{"compound": "SnI2", "space_group": "P-3m1", "system": "interstitial H", "method": "r2SCAN+rVV10, against HSE06's band edges", "EC − ED [eV]": 1.34, "acceptor ionisation energy (EA − EV) [eV]": 0.99, "ionization energy of the deepest defect level, measured from the nearer band edge [eV]": 0.99}
{"compound": "Cd2RuCl6 (cadmium ruthenium chloride)", "space_group": "C2/m", "system": "H(i)", "method": "r2SCAN+rVV10, against HSE06's band edges", "EC − ED [eV]": 2.31, "acceptor ionisation energy (EA − EV) [eV]": 1.64, "ionization energy of the deepest defect level, measured from the nearer band edge [eV]": 1.50, "H⁺ interstitial formation energy at the valence band edge [eV]": 1.03}